crystal	system	method	remark	result
amorphous Al2O3 on amorphous SiO2	O atom (bonded to 1 Si at 1.64 Å and 1 Al at 1.68 Å with an angle of 129°; 3.5 Å from the defect's centre; 0.7 Å into the amorphous SiO2 from the interface) at interstitial H (charge +1; 1.5 Å into the amorphous SiO2 from the interface) in a stack	PBEsol ΔSCF on HSE06 geometries	atoms' shifts narrowly missed their lab check; one small model of the interface; includes a wider rearrangement of the stack	final-state (screening) part of the O 1s shift (relative to the same atom without the defect) -0.03 eV
hydroxyl-terminated wurtzite ZnO(0001) with bridging OH at a surface density of 5.6 nm⁻²	surface O atom (bonded to H and 2 Zn; accepting an H bond from O, donating an H bond to O; 0.2 Å above the adsorbate-free surface's top heavy atom; one of 2 alike) beside intact adsorbed EtOH, coverage 0.92 per nm²	r2SCAN ΔSCF on r2SCAN+rVV10 geometries	the slab has an unscreened polarization field; at best metastable, as a reacted form is lower; a bond of the surface opens	final-state (screening) part of the O 1s shift (relative to the substrate's own line) 0.93 eV
low quartz (SiO<sub>2</sub>)	defect pair of a Sn dopant on a Si site and a vacancy on the O sublattice, charge +2, atom: O with 1 Si at 1.63 Å and 1 Sn at 1.93 Å, 1.9 Å from the defect	r2SCAN ΔSCF	such values missed their lab check	final-state (screening) part of the O 1s shift (relative to the perfect crystal) -0.75 eV
cation-terminated In<sub>0.5</sub>Ga<sub>0.5</sub>As(001) capped with Al<sub>2</sub>O<sub>3</sub>	O atom (bonded to 3 Al at 1.77 to 1.92 Å; 5.5 Å from the defect's centre; 5.2 Å into the amorphous Al2O3 from the interface) at an O vacancy (charge 0; 5.8 Å into the amorphous Al2O3 from the interface) in a stack	PBEsol ΔSCF on HSE06 geometries	atoms' shifts narrowly missed their lab check; one small model of the interface; the alloy is an ordered stand-in	final-state (screening) part of the O 1s shift (relative to the same atom without the defect) 0.03 eV
a-Al<sub>2</sub>O<sub>3</sub> on a-InGaZnO<sub>4</sub>	O atom (bonded to 3 Al at 1.75 to 2.02 Å; 2.8 Å from the defect's centre; 3.1 Å into the amorphous Al2O3 from the interface) at an O vacancy (charge 0; 2.0 Å into the amorphous Al2O3 from the interface) in a stack	PBEsol ΔSCF on HSE06 geometries	atoms' shifts narrowly missed their lab check; one small model of the interface; includes a wider rearrangement of the stack; the band offset between the layers probably has the wrong sign	final-state (screening) part of the O 1s shift (relative to the mean line inside the amorphous InGaZnO4 without the defect) 1.13 eV
SiO2 on the polar faces of GaN	O atom (bonded to 1 Si at 1.58 Å and 1 Ga at 1.81 Å with an angle of 133°; 2.9 Å from the defect's centre; 3.2 Å into the amorphous SiO2 from the interface at the N face (000-1) of GaN) at interstitial H (charge -1; 4.0 Å into the amorphous SiO2 from the interface at the N face (000-1) of GaN) in a stack	PBEsol ΔSCF on HSE06 geometries	atoms' shifts narrowly missed their lab check; one small model of the interface; atoms move off their sites	final-state (screening) part of the O 1s shift (relative to the same atom without the defect) 0.15 eV
SiO2 on the polar faces of 4H-SiC	O atom (bonded to 1 H at 0.98 Å and 2 Si at 1.76 Å; 4.2 Å from the defect's centre; 4.3 Å into the amorphous SiO2 from the interface at the Si face (0001) of 4H-SiC) at an O vacancy (charge +2; 3.8 Å into the amorphous SiO2 from the interface at the C face (000-1) of 4H-SiC) in a stack	PBEsol ΔSCF on HSE06 geometries	atoms' shifts narrowly missed their lab check; one small model of the interface; atoms move off their sites	final-state (screening) part of the O 1s shift (relative to the same atom without the defect) -0.10 eV
amorphous Al2O3 on bixbyite In2O3(001)	O atom (bonded to 2 Al at 1.77 to 1.79 Å and 2 In at 2.23 to 2.46 Å; 4.4 Å from the defect's centre; at the interface) at an O vacancy (charge +2; 1.2 Å into the amorphous Al2O3 from the interface) in a stack	PBEsol ΔSCF on HSE06 geometries	atoms' shifts narrowly missed their lab check; one small model of the interface	final-state (screening) part of the O 1s shift (relative to the same atom without the defect) 0.22 eV
Al2O3 on Al0.25Ga0.75N(0001)	O atom (bonded to 3 Al at 1.76 to 1.93 Å; 4.4 Å from the defect's centre; 1.4 Å into the amorphous Al2O3 from the interface at the N face (000-1) of Al0.25Ga0.75N) at an O vacancy (charge +2; 1.1 Å into the amorphous Al2O3 from the interface at the N face (000-1) of Al0.25Ga0.75N) in a stack	PBEsol ΔSCF on HSE06 geometries	atoms' shifts narrowly missed their lab check; one small model of the interface; the glass has partly ordered; includes a wider rearrangement of the stack	final-state (screening) part of the O 1s shift (relative to the mean line inside the amorphous Al2O3 without the defect) -0.11 eV
(001)-oriented monoclinic HfO<sub>2</sub> on amorphous SiO<sub>2</sub>	O atom (bonded to 3 Si at 1.77 to 1.81 Å; 4.0 Å from the defect's centre; 4.0 Å into the amorphous SiO2 from the interface) at an O vacancy (charge +2; 3.5 Å into the amorphous SiO2 from the interface) in a stack	PBEsol ΔSCF on HSE06 geometries	atoms' shifts narrowly missed their lab check; one small model of the interface; includes a wider rearrangement of the stack; atoms move off their sites	final-state (screening) part of the O 1s shift (relative to the same atom without the defect) -0.28 eV